## aluminium phosphide (AlP) (#136)
AFQMC results
cohesive energy: 4.236 eV/atom
experimental value: AlP (F-43m): cohesive energy = 4.18 eV per atom

## CsRbLi2Se2 (P4mm)
AFQMC results
cohesive energy: 3.075 eV/atom

## lithium aluminum disulfide (LiAlS2) (#122)
AFQMC results
cohesive energy: 4.343 eV/atom

## InAl3As4 (Pmm2)
AFQMC results
cohesive energy: 3.701 eV/atom

## BaHOI (#186)
AFQMC results
cohesive energy: 4.130 eV/atom

## zinc-blende gallium(III) arsenide
AFQMC results
cohesive energy: 3.392 eV/atom
experimental value: cohesive energy = 156 kcal/mol (four-coordinate structure)

## H2BiSbS4 (#8)
AFQMC results
cohesive energy: 2.994 eV/atom

## LiZn2InO4 (I-42m)
AFQMC results
cohesive energy: 4.036 eV/atom

## Cu2HOCl (#99)
AFQMC results
cohesive energy: 3.352 eV/atom

## zinc-blende CdTe (F-43m)
AFQMC results
cohesive energy: 2.295 eV/atom
experimental value: cohesive energy = 2.08 eV per atom (β, 298 K)

## BeO (I4/m)
AFQMC results
cohesive energy: 6.079 eV/atom
experimental value: BeO (P63mc): cohesive energy = 1170 kJ/mol (enthalpy of atomization)

## Li2BaCaP2 (P-3m1)
AFQMC results
cohesive energy: 3.436 eV/atom

## NaAlS2 (#166)
AFQMC results
cohesive energy: 3.814 eV/atom

## diamond cubic silicon (#227)
AFQMC results
cohesive energy: 4.748 eV/atom
experimental value: cohesive energy = 456 kJ/mol, or 4.73 eV per atom (diamond)

## Li3HF2 (#164)
AFQMC results
cohesive energy: 3.787 eV/atom

## InAl3P3As (P3m1)
AFQMC results
cohesive energy: 3.977 eV/atom